Simulation summary

Formula & Case & Method & Remark & Result \\
\hline
amorphous Ga-Zn oxide (Ga:Zn = 1:1) & Zn atom (bonded to 4 O; 3.49 Å from the defect) at an O vacancy (charge +2; the missing O was bonded to 1 Ga and 3 Zn; nearest metals Ga at 2.2 Å, Zn at 2.7 Å, Zn at 2.8 Å, Zn at 2.8 Å and Zn at 3.1 Å) & HSE06 on r2SCAN geometries & such values missed their lab check; a learned potential made the glass; includes a lasting rearrangement of the glass & quadrupole coupling C_Q of ⁶⁷Zn 16.9 MHz \\
amorphous mixed oxide of indium, gallium and zinc in the atomic proportions 5:1:6 & Zn atom (bonded to 4 O; 3.60 Å from the defect) at interstitial H (charge -1; as H on metal; nearest metals Zn at 1.7 Å, In at 1.9 Å, Zn at 2.2 Å, Zn at 3.3 Å and In at 3.5 Å) & HSE06 on r2SCAN geometries & such values missed their lab check; a learned potential made the glass; usually not the lowest form at this charge & quadrupole coupling C_Q of ⁶⁷Zn 26.5 MHz \\
amorphous mixed oxide of indium, gallium and zinc in the atomic proportions 1:1:2 & Zn atom (bonded to 4 O and 1 H; to 4 O without the defect; 1.78 Å from the defect) at interstitial H (charge -1; as H on metal; nearest metals Ga at 1.7 Å, Zn at 1.8 Å, Zn at 2.3 Å, Ga at 2.4 Å and Ga at 3.5 Å) & HSE06 on r2SCAN geometries & such values missed their lab check; a learned potential made the glass; usually not the lowest form at this charge & quadrupole coupling C_Q of ⁶⁷Zn 14.9 MHz \\
amorphous Ga-Zn mixed oxide with a molar Ga-to-Zn ratio of 1:2 & Zn atom (bonded to 3 O and 1 H; to 4 O without the defect; 1.76 Å from the defect) at an O vacancy holding two H (charge 0; as two H on metals; the missing O was bonded to 1 Ga and 3 Zn; nearest metals Zn at 2.0 Å, Ga at 2.2 Å, Zn at 2.3 Å, Zn at 2.3 Å and Ga at 3.3 Å) & LAK on r2SCAN geometries & such values missed their lab check; a learned potential made the glass; the sign means little, as η is near 1 & quadrupole coupling C_Q of ⁶⁷Zn -30.9 MHz \\
amorphous In-Zn oxide (In:Zn = 1:2) & Zn atom (neighbours O at 1.94, 1.99, 2.01 and 2.41 Å; H at 1.63 Å; nearest metal In at 2.95 Å; 1.63 Å from the defect) at an O vacancy with one H 2.6 Å away (charge -1; as H on metal; the missing O was bonded to 2 In and 1 Zn; the metals nearest to the vacant site are Zn at 1.7 Å, In at 1.7 Å, In at 1.9 Å, In at 3.2 Å and Zn at 3.7 Å) & LAK on r2SCAN geometries & such values missed their lab check; a learned potential made the glass; metals trap two of the electrons, and in HSE06 such forms are almost never as stable as charge +1 & quadrupole coupling C_Q of ⁶⁷Zn -8.9 MHz; field-gradient asymmetry η 0.71 \\
amorphous Ga-Zn oxide (Ga:Zn = 1:5) & Zn atom (bonded to 4 O at 1.95 to 2.00 Å), defect-free, quenched sample 7 & LAK on r2SCAN geometries & such values missed their lab check; a learned potential made the glass & quadrupole coupling C_Q of ⁶⁷Zn -16.1 MHz \\
amorphous Ga-Zn mixed oxide with a molar Ga-to-Zn ratio of 2:1 & Zn atom (bonded to 4 O; 3.36 Å from the defect) at interstitial H (charge -1; as H on metal; nearest metals Zn at 1.6 Å, Ga at 1.9 Å, Ga at 2.9 Å, Ga at 2.9 Å and Ga at 3.0 Å) & HSE06 on r2SCAN geometries & such values missed their lab check; a learned potential made the glass; usually not the lowest form at this charge & quadrupole coupling C_Q of ⁶⁷Zn 26.1 MHz \\
amorphous In-Zn oxide (In:Zn = 1:1) & Zn atom (bonded to 4 O; 3.90 Å from the defect) at an O vacancy (charge +2; the missing O was bonded to 4 In; nearest metals In at 1.7 Å, In at 2.5 Å, In at 2.7 Å, In at 2.7 Å and Zn at 3.5 Å) & HSE06 on r2SCAN geometries & such values missed their lab check; a learned potential made the glass; the structure isn't a minimum in HSE06 & quadrupole coupling C_Q of ⁶⁷Zn 23.6 MHz \\
amorphous mixed oxide of indium, gallium and zinc in the atomic proportions 1:3:2 & Zn atom (bonded to 4 O; 2.78 Å from the defect) at interstitial H (charge +1; as a hydroxyl; nearest metals Zn at 2.3 Å, Ga at 2.3 Å, Zn at 2.8 Å, Ga at 2.9 Å and Ga at 3.0 Å) & r²SCAN & such values missed their lab check; a learned potential made the glass; includes a lasting rearrangement of the glass & quadrupole coupling C_Q of ⁶⁷Zn 32.7 MHz; field-gradient asymmetry η 0.65 \\
amorphous In-Zn mixed oxide with a molar In-to-Zn ratio of 1:3 & Zn atom (bonded to 4 O and 1 H; to 4 O without the defect; 1.68 Å from the defect) at interstitial H (charge -1; as H on metal; nearest metals Zn at 1.6 Å, Zn at 1.7 Å, Zn at 2.8 Å, Zn at 3.1 Å and Zn at 3.2 Å) & r²SCAN & such values missed their lab check; a learned potential made the glass; usually not the lowest form at this charge; includes a lasting rearrangement of the glass & quadrupole coupling C_Q of ⁶⁷Zn 18.0 MHz; field-gradient asymmetry η 0.12 \\
amorphous mixed oxide of indium, gallium and zinc in the atomic proportions 1:1:4 & Zn atom (bonded to 4 O; 3.37 Å from the defect) at an O vacancy (charge +2; the missing O was bonded to 2 In and 2 Zn; nearest metals Zn at 2.2 Å, Zn at 2.2 Å, Ga at 2.7 Å, In at 2.8 Å and In at 2.9 Å) & HSE06 on r2SCAN geometries & such values missed their lab check; a learned potential made the glass & quadrupole coupling C_Q of ⁶⁷Zn 37.3 MHz \\
amorphous mixed oxide of indium, gallium and zinc in the atomic proportions 3:1:2 & Zn atom (bonded to 4 O; 2.20 Å from the defect) at an O vacancy (charge +2; the missing O was bonded to 1 In, 2 Ga and 1 Zn; nearest metals Zn at 2.2 Å, Ga at 2.3 Å, Ga at 2.4 Å, In at 2.5 Å and Zn at 3.4 Å) & r²SCAN & such values missed their lab check; a learned potential made the glass & quadrupole coupling C_Q of ⁶⁷Zn 34.9 MHz; field-gradient asymmetry η 0.76 \\
amorphous mixed oxide of indium, gallium and zinc in the atomic proportions 1:3:6 & Zn atom (bonded to 3 O; to 4 O without the defect; 3.70 Å from the defect) at an O vacancy (charge 0; the missing O was bonded to 2 Ga and 1 Zn; nearest metals Ga at 1.5 Å, Ga at 1.6 Å, Zn at 2.4 Å, Ga at 3.3 Å and Zn at 3.5 Å) & LAK on r2SCAN geometries & such values missed their lab check; a learned potential made the glass & quadrupole coupling C_Q of ⁶⁷Zn 55.0 MHz \\
amorphous mixed oxide of indium, gallium and zinc in the atomic proportions 2:1:3 & Zn atom (bonded to 4 O at 1.92 to 2.10 Å), defect-free, melt-quenched sample 7 & r2SCAN with semicore states & such values missed their lab check; a learned potential made the glass & quadrupole coupling C_Q of ⁶⁷Zn 29.8 MHz \\
amorphous In-Ga-Zn oxide (In:Ga:Zn = 2:1:2) & Zn atom (bonded to 4 O; 2.44 Å from the defect) at interstitial H (charge +1; as a hydroxyl; nearest metals Ga at 2.4 Å, Zn at 2.4 Å, Ga at 2.9 Å, Zn at 3.0 Å and In at 3.3 Å) & LAK on r2SCAN geometries & such values missed their lab check; a learned potential made the glass & quadrupole coupling C_Q of ⁶⁷Zn -18.3 MHz \\
amorphous In-Zn mixed oxide with a molar In-to-Zn ratio of 1:5 & Zn atom (bonded to 4 O at 1.92 to 2.01 Å), defect-free, melt-quenched sample 3 & r2SCAN with semicore states & such values missed their lab check; a learned potential made the glass; the sign means little, as η is near 1 & quadrupole coupling C_Q of ⁶⁷Zn -14.7 MHz \\
amorphous mixed oxide of indium, gallium and zinc in the atomic proportions 3:2:1 & Zn atom (bonded to 4 O at 1.93 to 2.02 Å) (the lower in coupling of 2 such), defect-free, melt-quenched sample 7 & LAK on r2SCAN geometries & such values missed their lab check; a learned potential made the glass & quadrupole coupling C_Q of ⁶⁷Zn 18.9 MHz \\
amorphous mixed oxide of indium, gallium and zinc in the atomic proportions 2:3:1 & Zn atom (bonded to 4 O; to 5 O without the defect; 3.39 Å from the defect) at interstitial H (charge -1; as H on metal; nearest metals Ga at 1.7 Å, Zn at 1.8 Å, Ga at 2.7 Å, Ga at 3.1 Å and In at 3.2 Å) & HSE06 on r2SCAN geometries & such values missed their lab check; a learned potential made the glass; usually not the lowest form at this charge & quadrupole coupling C_Q of ⁶⁷Zn 26.3 MHz \\
melt-quenched amorphous InGaZnO4 (quench rate 270 K/ps) & Zn atom (bonded to 4 O; 2.43 Å from the defect) at interstitial H (charge -1; as a hydroxyl; nearest metals Zn at 2.3 Å, Zn at 2.4 Å, In at 3.0 Å, Ga at 3.0 Å and In at 3.0 Å) & LAK on r2SCAN geometries & such values missed their lab check; a learned potential made the glass; metals trap two of the electrons, and in HSE06 such forms are almost never as stable as charge +1 & quadrupole coupling C_Q of ⁶⁷Zn -30.5 MHz \\
amorphous mixed oxide of indium, gallium and zinc in the atomic proportions 4:1:1 & Zn atom (bonded to 4 O; 3.55 Å from the defect) at an O vacancy (charge 0; the missing O was bonded to 2 In, 1 Ga and 1 Zn; nearest metals Zn at 1.7 Å, Ga at 2.0 Å, In at 2.4 Å, In at 2.6 Å and Ga at 3.2 Å) & HSE06 on r2SCAN geometries & such values missed their lab check; a learned potential made the glass & quadrupole coupling C_Q of ⁶⁷Zn -17.8 MHz \\
amorphous mixed oxide of indium, gallium and zinc in the atomic proportions 1:4:1 & Zn atom (bonded to 3 O and 1 H; to 4 O without the defect; 1.73 Å from the defect) at an O vacancy holding two H (charge 0; as two H on metals; the missing O was bonded to 1 In, 1 Ga and 2 Zn; nearest metals Zn at 1.9 Å, Zn at 2.0 Å, In at 2.2 Å, Ga at 2.3 Å and Ga at 3.6 Å) & r²SCAN & such values missed their lab check; a learned potential made the glass; includes a lasting rearrangement of the glass & quadrupole coupling C_Q of ⁶⁷Zn -18.7 MHz; field-gradient asymmetry η 0.74 \\
amorphous mixed oxide of indium, gallium and zinc in the atomic proportions 1:2:1 & Zn atom (bonded to 5 O at 2.00 to 2.14 Å), defect-free, melt-quenched sample 6 & LAK on r2SCAN geometries & such values missed their lab check; a learned potential made the glass & quadrupole coupling C_Q of ⁶⁷Zn 23.0 MHz \\
amorphous In-Ga-Zn oxide (In:Ga:Zn = 5:1:3) & Zn atom (bonded to 4 O; 2.81 Å from the defect) at an O vacancy (charge +2; the missing O was bonded to 2 In and 2 Zn; nearest metals In at 2.1 Å, Zn at 2.4 Å, In at 2.6 Å, Zn at 2.8 Å and Zn at 2.8 Å) & r²SCAN & such values missed their lab check; a learned potential made the glass; includes a lasting rearrangement of the glass & quadrupole coupling C_Q of ⁶⁷Zn 15.5 MHz; field-gradient asymmetry η 0.07 \\